r²SCAN+rVV10 predicts that PaOBrCl (space group R3m) has a g(E_F) of 0.065 per eV per atom. r²SCAN+rVV10 gives La6As2P3Se (space group C2/m) a g(E_F) of 0.20 per eV per atom. r²SCAN predicts that hexagonal Au1 Ga1 Sc1 (space group No. 187) has a g(E_F) of 0.30 per eV per atom. r²SCAN gives orthorhombic In1 Rh1 Sc1 (space group No. 63) a g(E_F) of 0.54 per eV per atom. r²SCAN gives orthorhombic Mo6 Nb1 Ta5 (space group No. 71) a g(E_F) of 0.58 per eV per atom. r²SCAN predicts that monoclinic Ba3 In2 Rh4 (space group No. 12) has a g(E_F) of 0.54 per eV per atom. r²SCAN predicts that orthorhombic As1 Hf1 Nb1 (space group No. 62) has a g(E_F) of 0.47 per eV per atom. r²SCAN gives alpha-tungsten silicide a g(E_F) of 0.064 per eV per atom. r²SCAN gives cubic Ga2 Ni6 Sm3 (space group No. 229) a g(E_F) of 0.72 per eV per atom. r²SCAN gives tetragonal La4 Mg2 O12 Ru1 Sr2 (space group No. 139) a g(E_F) of 0.063 per eV per atom. r²SCAN gives tetragonal Ni1 Pd6 V1 (space group No. 123) a g(E_F) of 0.91 per eV per atom. r²SCAN predicts that Sr2Cu2Al3 (space group C2/m) has a g(E_F) of 0.38 per eV per atom.